According to GGA-PBE, Tb3Sc2Mn9Si7 (Pm) has an energy of formation of -0.44 eV/atom.
At the LDA level, CdMg (No. 123) shows an energy of formation of -0.13 eV/atom. In the lab, CdMg (B19, Pmma) shows a formation enthalpy of -16 kJ/mol.
At the GGA-PBEsol level, PdCoNi4 (Pmmm) shows an energy of formation of 0.03 eV/atom.
At the LDA level, C<sub>9</sub>H<sub>8</sub>BrNTe (No. 2) (remark: doubtful: it includes the strain energy of another functional's geometry) shows an energy of formation of 0.06 eV/atom.
According to r²SCAN, AgCoLa<sub>2</sub> (No. 160) has an energy of formation of -0.03 eV/atom.
According to HSE, ZnV<sub>2</sub>O (No. 63) has an energy of formation of -0.99 eV/atom.
At the rev-vdW-DF2 level, NbSe2 (P63/mmc) shows an energy of formation of -0.87 eV/atom.
According to HSE, Zr2RuCo (R-3m) (remark: not the ground state) has an energy of formation of -0.65 eV/atom.